Task: estimate the isotropic Eliashberg theory in r²SCAN result for Ti2AsTe2 [R-3m].
Answer: T_c (iso. Eliashberg, r2SCAN) 0.0 K

Q: What does isotropic Eliashberg theory in r²SCAN give for TbPtIn5 intermetallic [P4/mmm]?
A: The T_c (iso. Eliashberg, r2SCAN) is 0.3 K.

Q: What does isotropic Eliashberg theory in r²SCAN give for BaNb4O6 (barium niobium oxide) [P4/mmm]?
A: The T_c (iso. Eliashberg, r2SCAN) is 0.0 K.

Q: What does isotropic Eliashberg theory in r²SCAN give for V2GeC [P63/mmc]?
A: The T_c (iso. Eliashberg, r2SCAN) is 2.0 K.